First-principles data

## SrCaSi in P4/nmm
HSE06 results
computed band gap: 0.8 eV

## titanium tantalum oxide Ti2TaO6 in C2/m
r2SCAN+U results
bulk modulus: 246 GPa

## NaAlSi2C3 in P42/mmc, (101)-oriented surface
r2SCAN results
remark: may be polar
surface energy: 1.3 J/m²

## strontium aluminum titanium oxide Sr4AlTi3O12 in Im-3m
r2SCAN results
bulk modulus: 183 GPa